{"formula": "InSbO3", "case": "mercury atom occupying an indium lattice site in a sheet, on 1 of 6 sublattice sites", "xc": "r2SCAN", "vacuum work function [eV]": 5.55}
{"formula": "triclinic Pd13Ni2", "sg": "P-1, No. 2", "case": "(010) slab, 12.6 Å thick film", "xc": "HSE06", "vacuum work function [eV]": 4.69}
{"formula": "tetragonal NiCu2Al", "sg": "I-4m2, No. 119", "case": "(100) slab, 9.1 Å thick film", "xc": "r²SCAN+rVV10", "vacuum work function [eV]": 4.64}
{"formula": "tetragonal SrNi2Ge2", "sg": "I4/mmm, No. 139", "case": "(101) slab, 15.3 Å thick film", "xc": "HISS", "vacuum work function [eV]": 4.33}
{"formula": "tetragonal Mg8Bi", "sg": "I4/mmm, No. 139", "case": "(100) slab, 19.4 Å thick film", "xc": "r²SCAN+SOC", "vacuum work function [eV]": 3.51}
{"formula": "tetragonal Ru2CoNiAl4", "sg": "I4/mmm, No. 139", "case": "(100) slab, 8.3 Å thick film", "xc": "HSE06", "vacuum work function [eV]": 4.84}
{"formula": "NbRh", "sg": "P4/mmm", "case": "(101) surface, 6.8 Å film", "xc": "HSE06", "vacuum work function [eV]": 4.54}
{"formula": "Ta3Mo4Cr", "sg": "P4/mmm", "case": "(110) surface, 4.5 Å film", "xc": "HSE06", "vacuum work function [eV]": 4.58}
{"formula": "HfIn2", "case": "(001) film, about 13 Å thick, with aluminum in place of the outermost indium", "xc": "PBEsol", "vacuum work function [eV]": 4.04}
{"formula": "Mo2Si3C5", "sg": "Imm2", "case": "(010) surface, 7.6 Å film", "xc": "HSE12s", "vacuum work function [eV]": 5.12}
{"formula": "orthorhombic LaSn", "sg": "Cmcm, No. 63", "case": "(001) slab, 8.8 Å thick film", "xc": "r²SCAN+SOC", "vacuum work function [eV]": 2.98}
{"formula": "monoclinic RbSb2", "sg": "C2/m, No. 12", "case": "(110) slab, 4.0 Å thick film", "xc": "PBEsol", "vacuum work function [eV]": 3.26}
{"formula": "tetragonal Co3Ga", "sg": "I4/mmm, No. 139", "case": "(100) slab, 7.2 Å thick film", "xc": "MGGAC", "vacuum work function [eV]": 4.44}
{"formula": "monoclinic Y2Pt2In3", "sg": "C2/m, No. 12", "case": "(001) slab, 20.3 Å thick film", "xc": "LDA", "vacuum work function [eV]": 4.21}
{"formula": "Ba3CrN3", "sg": "P63/m", "case": "(0001) surface, 13.5 Å film", "xc": "WC", "vacuum work function [eV]": 1.21}
{"formula": "cubic RhNi3", "sg": "Pm-3m, No. 221", "case": "(111) slab, 4.1 Å thick film", "xc": "r2SCAN", "vacuum work function [eV]": 5.05}
{"formula": "UHg2", "sg": "P6/mmm", "case": "(10-10) surface, 13.2 Å film", "xc": "LDA", "vacuum work function [eV]": 4.80}
{"formula": "MoCrC", "sg": "P3m1", "case": "(11-20) surface, 7.3 Å film", "xc": "HSE06", "vacuum work function [eV]": 3.96}
{"formula": "niobium(II) oxide", "case": "(110) film, about 10 Å thick, with antimony in place of the outermost niobium", "xc": "vdW-DF2", "vacuum work function [eV]": 4.18}
{"formula": "monoclinic TaNi4Ga", "sg": "C2/m, No. 12", "case": "(100) slab, 4.2 Å thick film", "xc": "r2SCAN", "vacuum work function [eV]": 4.65}
{"formula": "tetragonal RuIr2Cu2Al4", "sg": "I-4m2, No. 119", "case": "(100) slab, 8.1 Å thick film", "xc": "r2SCAN", "vacuum work function [eV]": 4.04}
{"formula": "tetragonal GdAg2", "sg": "I4/mmm, No. 139", "case": "(101) slab, 13.7 Å thick film", "xc": "PBEsol", "vacuum work function [eV]": 4.10}
{"formula": "tetragonal HfZrCSi", "sg": "P4/mmm, No. 123", "case": "(110) slab, 5.0 Å thick film", "xc": "PBEsol", "vacuum work function [eV]": 4.79}
{"formula": "cubic Ni6Zn2C", "sg": "Fm-3m, No. 225", "case": "(111) slab, 8.3 Å thick film", "xc": "PBEsol", "vacuum work function [eV]": 5.26}
{"formula": "orthorhombic Zr3ZnN", "sg": "Cmcm, No. 63", "case": "(110) slab, 6.4 Å thick film", "xc": "PBEsol", "vacuum work function [eV]": 3.36}
{"formula": "tetragonal Sc5Ag4Al", "sg": "P4/mmm, No. 123", "case": "(110) slab, 9.6 Å thick film", "xc": "HSE12", "vacuum work function [eV]": 3.72}
{"formula": "Zr4CN", "sg": "I41md", "case": "(110) surface, 10.8 Å film", "xc": "PBEsol", "vacuum work function [eV]": 3.11}
{"formula": "trigonal MnSeF", "sg": "P3m1, No. 156", "case": "sheet, 3 monolayers", "xc": "r²SCAN+rVV10", "remark": "doubtful", "vacuum work function [eV]": 5.62}
{"formula": "Ti3Zn2O", "case": "(001) film, roughly 8 angstroms thick, using the ordered phase's crystallographic axes", "xc": "HSE06", "vacuum work function [eV]": 3.66}
{"formula": "tetragonal BaRhPtIn2", "sg": "P4/nmm, No. 129", "case": "(100) slab, 9.3 Å thick film", "xc": "optB88-vdW", "vacuum work function [eV]": 3.31}
{"formula": "tetragonal AgSn4Sb5", "sg": "I4/mmm, No. 139", "case": "(001) slab, 15.0 Å thick film", "xc": "PBEsol", "remark": "doubtful", "vacuum work function [eV]": 4.29}
{"formula": "La2PdAl6", "case": "(10-10) film, roughly 10 angstroms thick, using the ordered phase's crystallographic axes", "xc": "HSE06", "vacuum work function [eV]": 3.09}